compound  space group  method  result
IrNbRhW  #119  r²SCAN  iridium 5d occupation number per atom 7.8; mean energy of the filled iridium 5d states measured from the Fermi level -3.42 eV
GeLi4O6Ru  #5  r²SCAN  germanium 4s occupation number per atom 0.6; band center ε_4s − E_VBM of occupied Ge states -8.85 eV; germanium 4p occupation number per atom 0.9; band center ε_4p − E_VBM of occupied Ge states -6.42 eV; ruthenium 4d occupation number per atom 5.9; band center ε_4d − E_VBM of occupied Ru states -3.95 eV
BiCaO3  #146  r²SCAN  bismuth 6s occupation number per atom 1.4; band center ε_6s − E_VBM of occupied Bi states -8.84 eV; bismuth 6p occupation number per atom 1.2; band center ε_6p − E_VBM of occupied Bi states -4.23 eV; oxygen 2p occupation number per atom 5.1; band center ε_2p − E_VBM of occupied O states -2.53 eV
OPd2Y6  #14  r²SCAN  yttrium 4d occupation number per atom 1.9; mean energy of the filled yttrium 4d states measured from the Fermi level -1.62 eV; palladium 4d occupation number per atom 9.2; mean energy of the filled palladium 4d states measured from the Fermi level -3.68 eV; oxygen 2p occupation number per atom 4.9; mean energy of the filled oxygen 2p states measured from the Fermi level -5.76 eV
Ba2Cu3O7Y  #47  r²SCAN  oxygen 2p occupation number per atom 5.1; mean energy of the filled oxygen 2p states measured from the Fermi level -2.71 eV
LaCoSn3  I4mm  r²SCAN  lanthanum 5d occupation number per atom 2.2; mean energy of the filled lanthanum 5d states measured from the Fermi level -2.68 eV; lanthanum 4f occupation number per atom 0.2; mean energy of the filled lanthanum 4f states measured from the Fermi level -1.40 eV; cobalt 3d occupation number per atom 8.1; mean energy of the filled cobalt 3d states measured from the Fermi level -1.61 eV
Li3PaPu2S6  #12  r²SCAN  sulfur 3p occupation number per atom 4.7; mean energy of the filled sulfur 3p states measured from the Fermi level -4.04 eV
Am2O4Ti  #139  r2SCAN+U  oxygen 2p occupation number per atom 4.8; mean energy of the filled oxygen 2p states measured from the Fermi level -5.40 eV
Ba2Ge2NRu2  #12  r²SCAN  barium 5p occupation number per atom 6.0; mean energy of the filled barium 5p states measured from the Fermi level -13.70 eV; ruthenium 4d occupation number per atom 7.2; mean energy of the filled ruthenium 4d states measured from the Fermi level -2.79 eV; germanium 4s occupation number per atom 1.6; mean energy of the filled germanium 4s states measured from the Fermi level -8.68 eV
BiNPtSr2  #123  r2SCAN+rVV10  nitrogen 2p occupation number per atom 4.3; mean energy of the filled nitrogen 2p states measured from the Fermi level -4.69 eV
Au6Cu2Ge  #12  r²SCAN  germanium 4p occupation number per atom 3.0; mean energy of the filled germanium 4p states measured from the Fermi level -4.45 eV
C12H14AgF6N6Sb  #15  r2SCAN+rVV10  fluorine 2p occupation number per atom 5.6; band center ε_2p − E_VBM of occupied F states -5.22 eV
GeNi2Rh2Si  #99  r²SCAN  nickel 3d occupation number per atom 8.9; mean energy of the filled nickel 3d states measured from the Fermi level -2.03 eV; rhodium 4d occupation number per atom 8.5; mean energy of the filled rhodium 4d states measured from the Fermi level -2.44 eV; germanium 4s occupation number per atom 1.4; mean energy of the filled germanium 4s states measured from the Fermi level -9.77 eV
Ba2SrSn2  P4/mbm  r²SCAN  barium 5p occupation number per atom 6.0; mean energy of the filled barium 5p states measured from the Fermi level -13.79 eV; tin 5s occupation number per atom 1.7; mean energy of the filled tin 5s states measured from the Fermi level -6.49 eV; tin 5p occupation number per atom 3.8; mean energy of the filled tin 5p states measured from the Fermi level -1.07 eV
C8H3F2NO  #19  r2SCAN+rVV10  carbon 2p occupation number per atom 2.5; band center ε_2p − E_VBM of occupied C states -5.09 eV; hydrogen 1s occupation number per atom 0.7; band center ε_1s − E_VBM of occupied H states -6.03 eV; oxygen 2p occupation number per atom 4.6; band center ε_2p − E_VBM of occupied O states -3.39 eV
O4Pb2Sn  #135  r²SCAN  lead 6s occupation number per atom 1.7; band center ε_6s − E_VBM of occupied Pb states -5.66 eV; lead 6p occupation number per atom 1.1; band center ε_6p − E_VBM of occupied Pb states -2.54 eV; tin 5s occupation number per atom 0.7; band center ε_5s − E_VBM of occupied Sn states -6.54 eV